| Compound | Symmetry | Case | Functional | Remark | Result |
|---|---|---|---|---|---|
| D019 SnNi3 | - | Li substituting for Sn (Li_Sn), 1 in 6 | HSE06 | - | substitution energy 1.47 eV |
| (11-20)-oriented Si4C3Sn surface | R3m, no. 160 | 8.3 Å film | r²SCAN | - | mean distance to the nearest neighbour 1.938 Å; distance between the film's outermost nuclei 8.055 Å; shortest distance between two atoms 1.761 Å |
| (010)-oriented GaInNAs surface | Cm, no. 8 | 3.7 Å film | r²SCAN+rVV10 | - | ionization energy 5.47 eV |
| FePd2O6 | - | sheet | HSE06 | - | largest spin moment on one atom 2.165 μB |
| Fe10Co12AlIn | C2/m | - | PET-OMat-S (machine-learned potential) | - | shear modulus (Hill average) 79.22 GPa; Young's modulus (Hill average) 207.1 GPa; highest zone-centre vibration of the computed cell 336.2 cm⁻¹; energy of mixing from Fe5Co6In and Fe5Co6Al in the Immm structure 2.055 meV/atom; Poisson's ratio (Hill average) 0.307; longitudinal speed of sound in a polycrystal 5.882 km/s |
| Mg2Si3O8 | C2/m, no. 12 | - | r²SCAN-L | - | hole mass (harmonic mean over directions) 3.142 m_e |
| (11-20)-oriented intermetallic Ru2CoNi3 surface | P3m1, no. 156 | 7.8 Å film | PBEsol | - | mean distance to the nearest neighbour 2.392 Å; distance between the film's outermost nuclei 6.559 Å; shortest distance between two atoms 2.308 Å |
| cesium scandium sulfide (CsScS2) | R-3m, no. 166 | neutral Sc interstitial (Sc_i), 28-atom cell | TPSSh | doubtful: the moment doesn't fit the electron count, so bands are partly filled on this k-mesh | calculated widest gap near the Fermi level 2.217 eV; calculated gap between filled and empty levels 0.000 eV; net spin moment of the cell 1.75 μB; largest spin moment on one atom 0.523 μB |
| SnPS3 | R-3, no. 148 | 2D slab, 1 layer | rev-vdW-DF2 | - | calculated smallest direct gap 1.861 eV |
| zirconium copper sulfide (Zr2CuS4) | I4_1/amd, no. 141 | Au substituting for Cu (Au_Cu), 1 in 4 | HSE06 | doubtful: it includes the strain energy of another functional's geometry | substitution energy 1.10 eV |
| CuN3C3H4Cl | P-1, no. 2 | - | HSE06+D3(BJ) | - | calculated widest gap near the Fermi level 3.838 eV; calculated gap between filled and empty levels 3.838 eV |
| (001)-oriented intermetallic Mg3Pd3Ga2 surface | Cmcm, no. 63 | 19.6 Å film | HSE06 | - | work function 4.33 eV |
| intermetallic Zr2Zn3 | P4/mbm, no. 127 | - | MACE-MPA-0 (machine-learned potential) | doubtful: the cell is unstable against strain in DFT | bulk modulus 94 GPa |
| CdZn2Se3 | Cc | (010) surface, 18.4 Å film | r²SCAN | - | electron affinity 4.11 eV |
| hexagonal Pd2Ge | - | - | MVS | - | density of states within about 0.4 eV of the Fermi level 0.244 states/eV per atom |
| BiHf4AsP2 | P-6m2, no. 187 | Ti substituting for Hf (Ti_Hf) (3-fold site), 1 in 16 | rMS-RPBEl | doubtful: it includes the strain energy of another functional's geometry | substitution energy 0.12 eV |